Task: estimate the r2SCAN result for amorphous Fe0.86P0.14 (remark: a learned potential made the glass).
Answer: density 7.259 g/cc, average CN 12.4, mean bond distance 2.569 angstrom and ΔE_form -0.0423 eV atom⁻¹

Task: estimate the r2SCAN+rVV10 result for amorphous Te0.57Ge0.37As0.06 (remark: a learned potential made the glass).
Answer: density 5.437 g/cc, Young's modulus of elasticity 24.4 GPa, average CN 2.84, mean bond distance 2.682 angstrom and ΔE_form 0.0648 eV atom⁻¹

Q: What does r2SCAN give for amorphous Co0.72B0.22Mo0.06 (remark: a learned potential made the glass)?
A: The density is 8.449 g/cc, the average CN is 12.1, the mean bond distance is 2.414 angstrom and the ΔE_form is 0.0445 eV atom⁻¹.

Q: What does r2SCAN+rVV10 give for amorphous S0.5Te0.39Ge0.11 (remark: a learned potential made the glass)?
A: The density is 4.088 g/cc, the Young's modulus of elasticity is 18.4 GPa, the average CN is 2.32, the mean bond distance is 2.430 angstrom and the ΔE_form is -0.00892 eV atom⁻¹.

Task: estimate the r2SCAN+rVV10 result for amorphous Ta0.5Nb0.35La0.15Ox (remark: a learned potential made the glass).
Answer: density 6.288 g/cc, Young's modulus of elasticity 80.5 GPa, mean cationic coordination number ⟨CN⟩ 5.96, mean bond distance 2.067 angstrom and ΔE_form -3.08 eV atom⁻¹

Task: estimate the r2SCAN+rVV10 result for amorphous aluminum silicon yttrium boron oxynitride (Al0.45Si0.38Y0.12B0.05O1.336N0.236) (remark: a learned potential made the glass).
Answer: density 3.142 g/cc, Young's modulus of elasticity 124 GPa, mean cationic coordination number ⟨CN⟩ 4.44, mean bond distance 1.841 angstrom and ΔE_form -2.84 eV atom⁻¹

Q: What does r2SCAN+rVV10 give for amorphous Se0.48Sb0.35Te0.12As0.05 (remark: a learned potential made the glass)?
A: The density is 5.298 g/cc, the Young's modulus of elasticity is 19.6 GPa, the average CN is 2.58, the mean bond distance is 2.674 angstrom and the ΔE_form is -0.131 eV atom⁻¹.

Q: What does r2SCAN+rVV10 give for amorphous S0.5Te0.37Sb0.08Ge0.05 (remark: a learned potential made the glass)?
A: The density is 4.201 g/cc, the Young's modulus of elasticity is 17.4 GPa, the average CN is 2.26, the mean bond distance is 2.469 angstrom and the ΔE_form is 0.00547 eV atom⁻¹.

Q: What does r2SCAN give for amorphous Zr0.51Y0.2Au0.19Cu0.1 (remark: a learned potential made the glass)?
A: The density is 7.913 g/cc, the average CN is 12.1, the mean bond distance is 3.173 angstrom and the ΔE_form is -0.225 eV atom⁻¹.

Q: What does r2SCAN+rVV10 give for amorphous Si56Mg36Al8 oxide (remark: a learned potential made the glass)?
A: The density is 2.623 g/cc, the Young's modulus of elasticity is 86.1 GPa, the mean cationic coordination number ⟨CN⟩ is 4.29, the mean bond distance is 1.799 angstrom and the ΔE_form is -2.99 eV atom⁻¹.

Q: What does r2SCAN+rVV10 give for amorphous S0.38Te0.3Ge0.2Ga0.12 (remark: a learned potential made the glass)?
A: The density is 4.176 g/cc, the Young's modulus of elasticity is 25.0 GPa, the average CN is 2.78, the mean bond distance is 2.426 angstrom and the ΔE_form is -0.255 eV atom⁻¹.

Q: What does r2SCAN+rVV10 give for amorphous hafnium aluminum silicon oxynitride (Hf0.66Al0.19Si0.15O0.762N0.762) (remark: a learned potential made the glass)?
A: The density is 8.002 g/cc, the Young's modulus of elasticity is 162 GPa, the mean cationic coordination number ⟨CN⟩ is 5.33, the mean bond distance is 2.046 angstrom and the ΔE_form is -2.49 eV atom⁻¹.

Q: What does r2SCAN+rVV10 give for amorphous Te0.8Se0.15As0.05 (remark: a learned potential made the glass)?
A: The density is 5.549 g/cc, the Young's modulus of elasticity is 18.6 GPa, the average CN is 2.25, the mean bond distance is 2.761 angstrom and the ΔE_form is 0.112 eV atom⁻¹.

Q: What does r2SCAN+rVV10 give for amorphous Te0.56S0.31As0.13 (remark: a learned potential made the glass)?
A: The density is 4.750 g/cc, the Young's modulus of elasticity is 16.6 GPa, the average CN is 2.27, the mean bond distance is 2.571 angstrom and the ΔE_form is 0.0757 eV atom⁻¹.

Task: estimate the r2SCAN result for amorphous Fe0.76B0.16Y0.08 (remark: a learned potential made the glass).
Answer: density 6.917 g/cc, average CN 12.0, mean bond distance 2.576 angstrom and ΔE_form 0.0479 eV atom⁻¹

Q: What does r2SCAN+rVV10 give for amorphous Ge0.5Se0.36S0.14 (remark: a learned potential made the glass)?
A: The density is 4.528 g/cc, the Young's modulus of elasticity is 31.9 GPa, the average CN is 3.00, the mean bond distance is 2.454 angstrom and the ΔE_form is -0.130 eV atom⁻¹.

Q: What does r2SCAN+rVV10 give for amorphous Zr0.5Bi0.38Ti0.12Ox (remark: a learned potential made the glass)?
A: The density is 6.570 g/cc, the Young's modulus of elasticity is 86.7 GPa, the mean cationic coordination number ⟨CN⟩ is 5.86, the mean bond distance is 2.173 angstrom and the ΔE_form is -2.81 eV atom⁻¹.

Q: What does r2SCAN+rVV10 give for amorphous Ti55Hf27Al18 oxide (remark: a learned potential made the glass)?
A: The density is 5.504 g/cc, the Young's modulus of elasticity is 136 GPa, the mean cationic coordination number ⟨CN⟩ is 5.69, the mean bond distance is 1.976 angstrom and the ΔE_form is -3.40 eV atom⁻¹.

Q: What does r2SCAN+rVV10 give for amorphous La0.88Ti0.12Ox (remark: a learned potential made the glass)?
A: The density is 6.058 g/cc, the Young's modulus of elasticity is 81.5 GPa, the mean cationic coordination number ⟨CN⟩ is 6.35, the mean bond distance is 2.419 angstrom and the ΔE_form is -3.65 eV atom⁻¹.

Task: estimate the r2SCAN+rVV10 result for amorphous Se0.36S0.35Ge0.29 (remark: a learned potential made the glass).
Answer: density 3.419 g/cc, Young's modulus of elasticity 14.5 GPa, average CN 2.58, mean bond distance 2.299 angstrom and ΔE_form -0.217 eV atom⁻¹

Task: estimate the r2SCAN+rVV10 result for amorphous Se0.56Sb0.2As0.13S0.11 (remark: a learned potential made the glass).
Answer: density 4.674 g/cc, Young's modulus of elasticity 17.9 GPa, mean bond distance 2.522 angstrom and ΔE_form -0.0815 eV atom⁻¹

Q: What does r2SCAN+rVV10 give for amorphous Zr0.57Si0.34La0.09Ox (remark: a learned potential made the glass)?
A: The density is 4.424 g/cc, the Young's modulus of elasticity is 97.9 GPa, the mean cationic coordination number ⟨CN⟩ is 5.50, the mean bond distance is 2.044 angstrom and the ΔE_form is -3.41 eV atom⁻¹.

Q: What does r2SCAN+rVV10 give for amorphous germanium-antimony-sulfur (50 at.% Ge, 20 at.% Sb and 30 at.% S) (remark: a learned potential made the glass)?
A: The density is 4.652 g/cc, the Young's modulus of elasticity is 44.9 GPa, the average CN is 3.25, the mean bond distance is 2.499 angstrom and the ΔE_form is -0.0211 eV atom⁻¹.

Q: What does r2SCAN+rVV10 give for amorphous S0.5Te0.25Ge0.2Sb0.05 (remark: a learned potential made the glass)?
A: The density is 3.762 g/cc, the Young's modulus of elasticity is 16.1 GPa, the average CN is 2.48, the mean bond distance is 2.380 angstrom and the ΔE_form is -0.162 eV atom⁻¹.